Computed values

## film of Fe₃Al(110) on MgTe₂(110)
r2SCAN+rVV10 results
remark: this method failed a lab check: work of separation
work per unit area to separate the interface into two free surfaces: 2.02 J/m^2

## P63/mmc Tb(10-10) on P-4m2 InGaP2(001) [zincblende (100)]
r2SCAN+rVV10 results
remark: this method failed a lab check: work of separation
work per unit area to separate the interface into two free surfaces: 2.66 J/m^2